cubic Sc<sub>2</sub>O<sub>3</sub> [Ia-3, No. 206], nearest-neighbor Si<sub>Sc</sub>–N<sub>O</sub> pair; PBE0; binding energy (positive if they attract) (N_O(-1) + Si_Sc(-1) → N_O–Si_Sc(-2)) 0.49 eV
Be<sub>2</sub>PN<sub>3</sub> [Cmc2<sub>1</sub>, No. 36], Li<sub>i</sub> defect; r2SCAN with HSE06 band edges (remark: further charges may be stable); emission width at 300 K (hole capture at charge 0) 0.99 eV
BaPd<sub>3</sub>Sn<sub>2</sub> [P6mm, No. 183], (0001) face, top layer 3 Pd, then Ba; r2SCAN; work function 3.87 eV
Cu<sub>4</sub>Ga<sub>3</sub>AlSe<sub>8</sub> [P1, No. 1], (001) face, top layer Se, then Ga, Se and Al, from the bulk band edges; r2SCAN; ionization potential 5.18 eV
GaAlO<sub>3</sub> [Pna2<sub>1</sub>, No. 33], Si<sub>Al</sub> defect, site 4a: 0.18 0.47 0.2; HSE06; transition level above valence band (+1/0) 5.26 eV; transition level below conduction band (+1/0) 0.02 eV
cubic Mg<sub>3</sub>As<sub>2</sub> [Ia-3, No. 206], V<sub>As</sub> defect, Wyckoff position 8a at (0, 0, 0), chemical potentials most favourable to the defect; r2SCAN with HSE06 band edges; formation energy with Fermi level in mid gap 1.35 eV
Cu<sub>0.9</sub>Ag<sub>0.1</sub>GaTe<sub>2</sub> [I-42d, No. 122], random solid solution; r2SCAN+rVV10; mixing energy 2.6 meV/atom; interaction parameter 0.114 eV per shared site; density 5.99 g/cm³; volume above Vegard's law 0.0 %
Ti<sub>2</sub>TeS<sub>6</sub> [C2/m, No. 12]; HSE06; computed layer band gap 0.94 eV
La2ScCrS6 [P21/c], (010) surface, ending in S over S and La, from the bulk band edges; HSE06; electron affinity 4.51 eV
Cd<sub>5</sub>ZnO<sub>6</sub> [C2/m, No. 12], (131) face, top layer Cd<sub>5</sub>ZnO<sub>6</sub>, then Cd<sub>5</sub>ZnO<sub>6</sub>; r2SCAN; outer atoms move out from slab middle (O) 0.01 Å; outer atoms move out from slab middle (Cd) 0.02 Å; outer atoms move out from slab middle (Zn) -0.17 Å
alpha-Al2O3 [R-3c], Ge on Al's site next to N on O's site; HSE06 (remark: Ge_Al–N_O(+4) may not be converged); net spin moment (charge +4) 0 μB
c-Si, nearest-neighbor S<sub>Si</sub>–As<sub>Si</sub> pair; HSE06; binding energy (positive if they attract) (As_Si(+1) + S_Si(0) → As_Si–S_Si(+1)) 1.19 eV; binding energy (positive if they attract) (As_Si(+1) + S_Si(0) + e⁻ → As_Si–S_Si(0)) 1.28 eV
witherite (BaCO<sub>3</sub>) [Pnma, No. 62], interchange of one C atom and one O atom, charge: 0; r2SCAN; energy to exchange two nearby atoms 15.00 eV
GaP [F-43m, No. 216], migration of the Mg interstitial, zinc-blende, doubly positive; r2SCAN; migration barrier (in all three dimensions) 1.03 eV
monoclinic Ga<sub>2</sub>O<sub>3</sub>, nearest-neighbor Hf<sub>Ga</sub>–C<sub>O</sub> pair; PBE0 (remark: the host may rearrange around C_O–Hf_Ga(+3)); metastable transition level above valence band (+4/+3) 2.25 eV
Li<sub>2</sub>SnSe<sub>3</sub> [Cc, No. 9], V<sub>Se</sub> defect, site 4a: 0.12 0.1 0.37; HSE06 (remark: further charges may be stable); transition level above valence band (+2/+1) 0.31 eV; transition level below conduction band (+2/+1) 1.89 eV; transition level above valence band (+1/0) 0.52 eV; transition level below conduction band (+1/0) 1.69 eV
Mg3IrO6 [R-3]; r2SCAN; net moment 0.00 μB per atom
cubic CdTe, nearest-neighbor Na<sub>Cd</sub>–Ga<sub>Cd</sub> pair; HSE06; binding energy (positive if they attract) (Ga_Cd(+1) + Na_Cd(-1) → Ga_Cd–Na_Cd(0)) 0.34 eV
ZnGa<sub>2</sub>Se<sub>4</sub> [P-42m, No. 111], Li<sub>Zn</sub> defect; r2SCAN with HSE06 band edges (remark: further charges may be stable); transition level above valence band (0/-1) 0.61 eV; transition level below conduction band (0/-1) 1.56 eV
Sc<sub>5</sub>Si<sub>3</sub> [P6<sub>3</sub>/mcm, No. 193], (10-11) face, top layer a half-occupied layer of Sc, then Si; r2SCAN; tensile surface stress averaged over directions 1.0 N/m
Sn3GeSe4 [Pm], Sb on Se's site, site 1a at 0.4 0 0.25; r2SCAN+rVV10 with HSE06 band edges; unpaired electrons (charge 0) 1; unpaired electrons (charge -1) 0.00
MoTe<sub>2</sub> [Pmn2<sub>1</sub>, No. 31]; r2SCAN+rVV10; layer thickness between outermost nuclei 4.10 Å; layer spacing in the crystal 7.07 Å; shortest contact between layers 3.99 Å
BiN2F3 [P21/m], (012) surface, ending in Bi over NF, from the bulk band edges; HSE06; electron affinity 1.78 eV
Ag<sub>3</sub>Sn [I4/mmm, No. 139], (101) face, top layer a half-occupied layer of Ag, then Ag and Sn; r2SCAN; outer atoms move out from slab middle (Ag) -0.46 Å